TiZr3Mo2C3 (P3m1) was studied in PBEsol, where its calculated VBM–CBM gap equals 0.00 eV. Within r²SCAN+rVV10, W3MoSe2Te6 (P3m1) (under uniaxial strain of +1.2% in the [1-100] direction) (remark: without LO-TO splitting) is found to have a maximum zone-center phonon frequency (no LO-TO splitting) of 295 1/cm. Within r²SCAN+D3(BJ), TlSiS3 (P-31m) ((0001) in-plane biaxial strain of +0.5%) is found to have a volume per atom of 22.8 Å³ per atom. Within r2SCAN, Na2PbGeSe4 (Cm) is found to have an average high-frequency dielectric constant of 7.525 and a long-wavelength index of refraction (isotropic average) of 2.743. Within DD-RSH-CAM+SOC, Li2HgSiS2Se2 (C2) is found to have a calculated smallest direct gap of 3.031 eV. 3C-silicon carbide ((111) in-plane biaxial strain of +0.5%) was studied in EDIP (force field), where its softest optical mode frequency at q = 0 (negative if unstable) equals 1086 1/cm. MgCdSi2Sb2P2 (C2) was studied in HSE06, where its calculated VBM–CBM gap equals 1.25 eV. InGa5N6 (P3m1) was studied in GFN1-xTB (tight binding), where its volume per atom equals 13.6 Å³ per atom.